compound	theory	remark	result
amorphous ZrO<sub>2</sub> with a V<sub>3</sub>Cr metal gate	r2SCAN	a learned potential made the glass	work function of the separated electrode 3.92 eV; unrelaxed W<sub>sep</sub> 3.43 J/m²
HfNCl on WS2	r2SCAN+rVV10 with HSE06 band edges	-	conduction band offset ΔE<sub>c</sub> (positive if lower in WS<sub>2</sub>) -0.294 eV